Calculated properties

Task: estimate the r2SCAN result for Nd2NiO4 (I4/mmm).
Answer: Néel temperature excluding 4f moments 278 K, magnetic ordering temperature in the mean-field approximation with 4f moments omitted 624 K, Curie–Weiss temperature excluding 4f moments -560 K, magnon bandwidth W 187 meV and largest spin-wave velocity 77 km/s

Q: What does r2SCAN+U give for Dy5Mo2O12 (C2)?
A: The Néel temperature excluding 4f moments is 3.7 K, the magnetic ordering temperature in the mean-field approximation with 4f moments omitted is 12 K, the Curie–Weiss temperature excluding 4f moments is -11 K, the magnon bandwidth W is 7.0 meV, the largest spin-wave velocity is 5.1 km/s and the lowest magnon propagation speed is 0.25 km/s.

Q: What does r2SCAN+U give for triclinic Ba2SmMoO6 (P-1)?
A: The Néel temperature excluding 4f moments is 31 K, the magnetic ordering temperature in the mean-field approximation with 4f moments omitted is 55 K, the Curie–Weiss temperature excluding 4f moments is -52 K, the magnon bandwidth W is 30 meV and the largest spin-wave velocity is 19 km/s.